{"compound": "CH2C(N)CHO* → CH2C(N)CO* + H* on Cu(111)", "method": "harmonic transition-state theory on optB88-vdW//rev-vdW-DF2", "remark": "the same calculation in rev-vdW-DF2 missed its lab check on barriers", "log10 of the forward rate constant in s⁻¹ (200 °C)": 0.3, "log10 of the forward rate constant in s⁻¹ (300 °C)": 2.5, "log10 of the forward rate constant in s⁻¹ (400 °C)": 4.1, "log10 of the backward rate constant in s⁻¹ (300 °C, per site at unit coverages)": 9.2}
{"compound": "Rh(CH2CHCH2)3* + O* → Rh(CH2CHCH2)2* + CH2CH(CH2)O* on Rh(211)", "method": "harmonic transition-state theory on RPBE//rev-vdW-DF2", "remark": "a much lower path may exist; only an estimate, as no saddle converged", "log10 of the forward rate constant in s⁻¹ (200 °C, per site at unit coverages)": -0.6, "log10 of the forward rate constant in s⁻¹ (300 °C, per site at unit coverages)": 1.8, "log10 of the forward rate constant in s⁻¹ (400 °C, per site at unit coverages)": 3.6, "log10 of the backward rate constant in s⁻¹ (300 °C, per site at unit coverages)": 4.1}
{"compound": "the reaction N2H4* + Cl* → NH2NH* + HCl* on Mo(110) precovered with 8.9 Cl per nm²", "system": "1.12 nm² cell", "method": "harmonic transition-state theory on optB88-vdW//rev-vdW-DF2", "remark": "the same calculation in rev-vdW-DF2 missed its lab check on clean surfaces' barriers; the layer rearranges into a higher form than its reference, and a lower one may exist; the barrier may be too high, as the path starts above the reactants' lowest state", "log10 of the forward rate constant in s⁻¹ (200 °C, per site at unit coverages)": 7.3, "log10 of the forward rate constant in s⁻¹ (300 °C, per site at unit coverages)": 8.6, "log10 of the forward rate constant in s⁻¹ (400 °C, per site at unit coverages)": 9.4, "log10 of the backward rate constant in s⁻¹ (300 °C, per site at unit coverages)": 6.1}
{"compound": "CH2CHCHO* → CH2CHCO* + H* on Ru(0001)", "method": "harmonic transition-state theory on rev-vdW-DF2", "remark": "this method missed its lab check on barriers", "log10 of the forward rate constant in s⁻¹ (200 °C)": 11.8, "log10 of the forward rate constant in s⁻¹ (300 °C)": 11.9, "log10 of the forward rate constant in s⁻¹ (400 °C)": 12.1, "log10 of the backward rate constant in s⁻¹ (300 °C, per site at unit coverages)": 8.2, "log10 of the reaction probability per collision from the gas (300 °C)": 0.0}
{"compound": "decomposition of adsorbed Ti(cyclo[CCHCHCHCHCH])(C6H6) to adsorbed Ti(C6H6) and adsorbed cyclo[CCHCHCHCHCH] on the N/Ti termination of TiN(100)", "method": "harmonic transition-state theory on r2SCAN+rVV10//rev-vdW-DF2", "remark": "the same calculation in rev-vdW-DF2 missed its lab check on barriers", "log10 of the forward rate constant in s⁻¹ (200 °C)": -1.1, "log10 of the forward rate constant in s⁻¹ (300 °C)": 1.4, "log10 of the forward rate constant in s⁻¹ (400 °C)": 3.1, "log10 of the backward rate constant in s⁻¹ (300 °C, per site at unit coverages)": 11.7}
{"compound": "NH3(ads) → NH2(ads) + H(ads) on Si-terminated TaSi2(10-12)", "method": "harmonic transition-state theory on RPBE//rev-vdW-DF2", "log10 of the forward rate constant in s⁻¹ (200 °C)": 3.1, "log10 of the forward rate constant in s⁻¹ (300 °C)": 4.8, "log10 of the forward rate constant in s⁻¹ (400 °C)": 6.0, "log10 of the backward rate constant in s⁻¹ (300 °C, per site at unit coverages)": -0.1, "log10 of the reaction probability per collision from the gas (300 °C)": -8.1}
{"compound": "reaction Ir(MeCp)(chd)* + O* → Ir(cyclo[C(CH2)CHCHCHCH])(chd)* + OH* on Ir(111) precovered with 7.4 O per nm²", "system": "1.61 nm² cell, chd: 1,3-cyclohexadiene", "method": "harmonic transition-state theory on optB88-vdW//rev-vdW-DF2", "remark": "the same calculation in rev-vdW-DF2 missed its lab check on clean surfaces' barriers; an adsorbed state may be short-lived; may be too fast, as any rise to the separated fragments isn't counted", "log10 of the forward rate constant in s⁻¹ (200 °C, per site at unit coverages)": 3.4, "log10 of the forward rate constant in s⁻¹ (300 °C, per site at unit coverages)": 5.2, "log10 of the forward rate constant in s⁻¹ (400 °C, per site at unit coverages)": 6.4}
{"compound": "reaction CO2* → CO* + O* on Si-terminated CoSi2(111) precovered with 3.6 CO per nm²", "system": "surface cell area 1.12 nm²", "method": "harmonic transition-state theory on rev-vdW-DF2", "remark": "this method missed its lab check on clean surfaces' barriers", "log10 of the forward rate constant in s⁻¹ (200 °C)": 5.4, "log10 of the forward rate constant in s⁻¹ (300 °C)": 6.9, "log10 of the forward rate constant in s⁻¹ (400 °C)": 8.0, "log10 of the backward rate constant in s⁻¹ (300 °C, per site at unit coverages)": 10.6}
{"compound": "CHCC* → CH* + C2* on the Si-terminated C49-TiSi2(021) surface (a < c < b)", "method": "harmonic transition-state theory on optB88-vdW//rev-vdW-DF2", "remark": "the same calculation in rev-vdW-DF2 missed its lab check on barriers", "log10 of the forward rate constant in s⁻¹ (200 °C)": -2.5, "log10 of the forward rate constant in s⁻¹ (300 °C)": 0.2, "log10 of the forward rate constant in s⁻¹ (400 °C)": 2.1, "log10 of the backward rate constant in s⁻¹ (300 °C, per site at unit coverages)": 1.7}
{"compound": "formation of MoO2Cl* and Cl* from MoO2Cl2* on the Mo/N-terminated β-Mo2N(001) slab", "method": "harmonic transition-state theory on r2SCAN+rVV10//rev-vdW-DF2", "remark": "the same calculation in rev-vdW-DF2 missed its lab check on barriers; it probably has a faster way to split", "log10 of the forward rate constant in s⁻¹ (200 °C)": 9.1, "log10 of the forward rate constant in s⁻¹ (300 °C)": 9.7, "log10 of the forward rate constant in s⁻¹ (400 °C)": 10.2, "log10 of the backward rate constant in s⁻¹ (300 °C, per site at unit coverages)": 12.4, "log10 of the reaction probability per collision from the gas (300 °C)": 0.0}
{"compound": "Al(C2H5)3* → Al(C2H5)2* + C2H5* on I-precovered, Al-terminated Al3Ti(110) (6.4 I/nm²)", "system": "surface cell area 1.4 nm²", "method": "harmonic transition-state theory on RPBE//rev-vdW-DF2", "remark": "the barrier may be too high, as the path starts above the reactants' lowest state; may be too fast, as any rise to the separated fragments isn't counted; the reactant is unbound in this method, so this means little", "log10 of the forward rate constant in s⁻¹ (200 °C)": -26.1, "log10 of the forward rate constant in s⁻¹ (300 °C)": -19.7, "log10 of the forward rate constant in s⁻¹ (400 °C)": -15.2}
{"compound": "surface reaction CpH(ads) → Cp(ads) + H(ads) on HfN(100) with Hf/N termination", "method": "harmonic transition-state theory on optB88-vdW//rev-vdW-DF2", "remark": "the same calculation in rev-vdW-DF2 missed its lab check on barriers; the program warned about an electronic state", "log10 of the forward rate constant in s⁻¹ (200 °C)": 6.2, "log10 of the forward rate constant in s⁻¹ (300 °C)": 7.5, "log10 of the forward rate constant in s⁻¹ (400 °C)": 8.5, "log10 of the backward rate constant in s⁻¹ (300 °C, per site at unit coverages)": -0.4, "log10 of the reaction probability per collision from the gas (300 °C)": 0.0}
{"compound": "the reaction Ta(N(CH3)2)* + H* → Ta* + HN(CH3)2* on Al-terminated Al3Ta(110)", "method": "harmonic transition-state theory on optB88-vdW//rev-vdW-DF2", "remark": "the same calculation in rev-vdW-DF2 missed its lab check on barriers; the saddle is only one stage's, and another may be higher; DFT didn't follow the whole path", "log10 of the forward rate constant in s⁻¹ (200 °C, per site at unit coverages)": -0.6, "log10 of the forward rate constant in s⁻¹ (300 °C, per site at unit coverages)": 1.6, "log10 of the forward rate constant in s⁻¹ (400 °C, per site at unit coverages)": 3.2, "log10 of the backward rate constant in s⁻¹ (300 °C, per site at unit coverages)": 7.7}
{"compound": "the reaction C2H4* → 2 CH2* on N-terminated ε-TaN(10-11)", "method": "harmonic transition-state theory on optB88-vdW//rev-vdW-DF2", "remark": "the same calculation in rev-vdW-DF2 missed its lab check on barriers", "log10 of the forward rate constant in s⁻¹ (200 °C)": -2.6, "log10 of the forward rate constant in s⁻¹ (300 °C)": 0.1, "log10 of the forward rate constant in s⁻¹ (400 °C)": 2.1, "log10 of the backward rate constant in s⁻¹ (300 °C, per site at unit coverages)": -3.5, "log10 of the reaction probability per collision from the gas (300 °C)": 0.0}
{"compound": "CHC(ads) → C2(ads) + H(ads) on Al-terminated θ-phase CuAl2(001)", "method": "harmonic transition-state theory on rev-vdW-DF2", "remark": "this method missed its lab check on barriers; the surface itself rearranges", "log10 of the forward rate constant in s⁻¹ (200 °C)": 5.2, "log10 of the forward rate constant in s⁻¹ (300 °C)": 6.6, "log10 of the forward rate constant in s⁻¹ (400 °C)": 7.7, "log10 of the backward rate constant in s⁻¹ (300 °C, per site at unit coverages)": 8.2}
{"compound": "the reaction N(CH3)2* + HCOOH* → HN(CH3)2* + HCOO* on W(110)", "method": "harmonic transition-state theory on r2SCAN+rVV10//rev-vdW-DF2", "remark": "the same calculation in rev-vdW-DF2 missed its lab check on barriers", "log10 of the forward rate constant in s⁻¹ (200 °C, per site at unit coverages)": 6.5, "log10 of the forward rate constant in s⁻¹ (300 °C, per site at unit coverages)": 7.6, "log10 of the forward rate constant in s⁻¹ (400 °C, per site at unit coverages)": 8.4, "log10 of the backward rate constant in s⁻¹ (300 °C, per site at unit coverages)": 4.6}